First-principles data

cation-ordered orthorhombic zinc titanium nitride (210) / r²SCAN / γ_surf: 1.8 J/m²
Sr15Co8SnNb8O48 (C2), (110) surface, no spin / r2SCAN+U (remark: may be polar) / γ_surf: 1.7 J/m²
Mo3Ir (Pm-3n), (100) surface / r²SCAN / γ_surf: 3.0 J/m²
LiTl7Ti8W8O40F8 (Cm), (100) surface / r²SCAN (remark: perhaps lowered by a distortion) / γ_surf: 0.7 J/m²